Simulation summary

With DFT (PBEsol), we obtain for the (110) surface of KAuC2 (P4/mmm) (9.0 Å film) a CBM depth below vacuum of 3.1 eV.
With SG4, we obtain for a freestanding sheet of In6TeS2Se3 (Cm, #8) (2 monolayers) (remark: doubtful) a CBM depth below vacuum of 4.3 eV.
Calculations on an AgBiF4(100) slab (I41md, #109) (11.5-Å-thick slab) with BLYP yield a CBM depth below vacuum of 3.5 eV.
With HSE12, we obtain for a ZnO2(001) slab (Pa-3, #205) (9.8-Å-thick slab) a CBM depth below vacuum of 2.0 eV.
With HSE06 hybrid DFT, we obtain for the (001) surface of TmVO4 (I41/a) (5.5 Å film) a CBM depth below vacuum of 3.8 eV.
Calculations on a Bi2OSF2(110) slab (Pmc21, #26) (10.3-Å-thick slab) with DFT-LDA yield a CBM depth below vacuum of 4.6 eV.
With optB88-vdW, we obtain for an InGaAsSb(11-20) slab (P3m1, #156) (6.5-Å-thick slab) a CBM depth below vacuum of 4.4 eV.
With AM05, we obtain for a BaMg2Bi2(101) slab (I4/mmm, #139) (17.6-Å-thick slab) a CBM depth below vacuum of 3.5 eV.
Calculations on a MgTl2SiTe4(100) slab (I-42m, #121) (8.3-Å-thick slab) with HSE06 hybrid DFT yield a CBM depth below vacuum of 4.4 eV.
With SCAN+rVV10, we obtain for a GaAl2P3(10-10) slab (P31m, #157) (17.3-Å-thick slab) a CBM depth below vacuum of 3.9 eV.
Calculations on a (100)-cut slab of PtSiS (thickness ≈ 9 Å, Te substituted for the outermost S) with N12-SX yield a CBM depth below vacuum of 4.2 eV.
Calculations on an InRhO3 perovskite(100) slab (10.8-Å-thick slab) with HISS yield a CBM depth below vacuum of 4.0 eV.